DFT results

HSE predicts that IrGe (Pnma) has a density of states within about 0.4 eV of the Fermi energy of 0.379 states/eV per atom.
r²SCAN predicts that tetragonal AlGaSnBi$_2$ (No. 123) (SL with (m, n) = (2, 2)) (remark: doubtful: it relaxed to a cell whose proportions differ from the given one's by over 8%) has a density of states within about 0.4 eV of the Fermi energy of 0.476 states/eV per atom.
BEEF-vdW gives trigonal PdPt$_2$NiSi$_2$ (No. 156) a density of states within about 0.4 eV of the Fermi energy of 0.310 states/eV per atom.
GGA-PBEsol predicts that trigonal Sr$_3$Ca$_3$Sn$_2$O (No. 164) (SL with (m, n) = (2, 2)) (remark: doubtful: the average over energy may be far from the value at the Fermi level itself, and can even change the other way) has a density of states within about 0.4 eV of the Fermi energy of 0.329 states/eV per atom.
GGA-PBEsol predicts that tetragonal AgCuAuBr$_4$ (No. 82) has a density of states within about 0.4 eV of the Fermi energy of 0.776 states/eV per atom.
LAK predicts that tetragonal NiSnN$_2$ (No. 122) (remark: doubtful: a missing or small moment may come from starting with too little spin, or none) has a density of states within about 0.4 eV of the Fermi energy of 0.770 states/eV per atom.
HISS predicts that RuPt4Au (Amm2) has a density of states within about 0.4 eV of the Fermi energy of 0.882 states/eV per atom.
SOGGA gives BaMgCoGa2 (P4/mmm) a density of states within about 0.4 eV of the Fermi energy of 0.510 states/eV per atom.
HSE gives epsilon-Ag$_3$Sn (No. 59) a density of states within about 0.4 eV of the Fermi energy of 0.235 states/eV per atom.
GGA-PBEsol predicts that orthorhombic MoCr$_5$ (No. 65) has a density of states within about 0.4 eV of the Fermi energy of 0.792 states/eV per atom.
WC gives tetragonal Ti$_2$MoCu (No. 123) a density of states within about 0.4 eV of the Fermi energy of 0.992 states/eV per atom.
r²SCAN gives trigonal MnSeS (No. 156) (SL with (m, n) = (1, 1)) a density of states within about 0.4 eV of the Fermi energy of 0.206 states/eV per atom, a near-E$_F$ spin polarization of 74.20 % and a maximum local spin moment of 3.225 Bohr magnetons.